First-principles data

With transition-state theory with Eckart tunneling on PW6B95-D3(BJ)//ωB97X-D3(BJ), we obtain for the homogeneous gas reaction OsO₄ + NH₃ → OsO₃(NH₂)(OH) (addition route) (remark: not checked against measurements; may be far slower at low pressure) a log10 of the high-pressure-limit rate constant (cm³ molecule⁻¹ s⁻¹) at 100 °C of -30.7, a log10 of the high-pressure-limit rate constant (cm³ molecule⁻¹ s⁻¹) at 200 °C of -27.0, a log10 of the high-pressure-limit rate constant (cm³ molecule⁻¹ s⁻¹) at 300 °C of -24.5 and a log10 of the high-pressure-limit rate constant (cm³ molecule⁻¹ s⁻¹) at 400 °C of -22.7.
Calculations on an O atom (bonded to 3 Ga; 3.61 Å from the defect) at interstitial H (charge -1; as a hydroxyl; nearest metals In at 2.6 Å, In at 2.6 Å, Ga at 2.7 Å, Ga at 2.8 Å and In at 2.8 Å) in low-density non-crystalline InGaZnO₄ (mass density 5.24 g/cm³) with r²SCAN (remark: such values missed their lab check; a learned potential made the glass; metals trap two of the electrons, and in HSE06 such forms are almost never as stable as charge +1) yield a NQCC C_Q for ¹⁷O of 4.60 MHz and an electric field gradient asymmetry parameter of 0.47.